AlB2N3 (P6_3mc), Si-on-Al substitution, 25% Si substitution; r2SCAN; unit cell dimension a 2.719 angstrom; length of lattice vector c 13.70 angstrom; ⟨d⟩ from the doped site to its 4 NNs 1.840 angstrom; relative change in mean atomic volume -1.226 %
namansilite (NaMnSi2O6), Pt-on-Mn substitution, 1/4 substitution; optPBE-vdW; net spin magnetic moment per cell 13 Bohr magnetons; maximum spin magnetic moment on a single atom 4.358 Bohr magnetons
Ag3AlGa2S6 (P31m); TPSS (remark: doubtful: this method may have relaxed the cell to another structure than the given one); formation energy referenced to the P3m1 phases of AgAlS2 and AgGaS2 0.523 meV atom⁻¹
HfPt2Se4TeS (P1); rev-vdW-DF2; calculated density 8.304 g/cm³; avg. NN distance r_NN 2.534 angstrom; unit cell dimension a 7.030 angstrom; lattice parameter b 7.056 angstrom; length of lattice vector c 9.528 angstrom; mean Te–neighbor distance (3 nearest neighbors) 2.757 angstrom
indium chromium oxide InCrO3 (Pnma), (100)-oriented surface, 8.0 Å thick; r2SCAN+rVV10 (remark: not the ground state); magnetic moment per atom 0.60 μB per atom
Tl5F3Br2 (C2/m), (010)-oriented surface, 8.6 Å thick; PBEsol; surface energy σ 0.10 J m⁻²
reidite (zirconium silicate) (I4_1/a); HSE06; calculated largest E_g near the Fermi energy 6.000 eV; calculated E_LUMO − E_HOMO 6.000 eV [measured: ZrSiO4 (body-centred tetragonal, I41/amd): band gap = 6.5 eV (approximate experimental value)]
Ti-V compound TiV3 (P4/nmm), (100)-oriented surface, 7.5 Å thick; r2SCAN+rVV10; vacuum work function 3.61 eV
Heusler Co2MnGa; r2SCAN+rVV10; density of states within about 0.4 eV of the Fermi energy 0.763 states/eV per atom; spin polarization P close to the Fermi level 11.38 %; maximum spin magnetic moment on a single atom 2.975 Bohr magnetons [measured: ordered moment = 3 μB (L21, for Mn)]
Y-Rh-Au compound YRhAu2 (I4/mmm), neutral interstitial Rh, 36-atom cell, μ_i = μ_i(pure element); PBEsol; formation energy E_f 3.82 eV
Cu2C3S3 (P-1), Si-on-C substitution (site 3 of 3), 1/12 substitution; r2SCAN+rVV10 (remark: doubtful: it includes the strain energy of another functional's geometry); substitutional energy 1.14 eV
sodium tantalum nitride NaTaN2 (I-42d), (110)-oriented surface, 3.8 Å thick; LDA; E_vac − E_VBM 4.37 eV
calcium platinum phosphide CaPtP (P-6m2); HISS; density of states within about 0.2 eV of the Fermi energy 0.296 states/eV per atom; average band velocity magnitude at E_F 9.181 10⁵ m/s
In4NPAs2 (P-42m), neutral As vacancy, 32-atom cell; r2SCAN+D3(BJ)-ATM; density of states within about 0.4 eV of the Fermi energy 0.201 states/eV per atom
niobium molybdenum selenide NbMoSe4 (C2/m), free-standing 2D crystal, 2L; HSE06+D3(BJ); density of states within about 0.2 eV of the Fermi energy 0.387 states/eV per atom
Hf-Nb-Ru compound Hf5NbRu6 (Immm), (001)-oriented surface, 6.8 Å thick; HSE06; density of states within about 0.2 eV of the Fermi energy 0.514 states/eV per atom